DFT results

Q: What does r²SCAN give for RuOBr2 (Immm, #71)?
A: The computed band gap is 0.81 eV.

Q: What does r2SCAN+rVV10 give for AgHgOI (Pmma, #51)?
A: The computed band gap is 0.79 eV.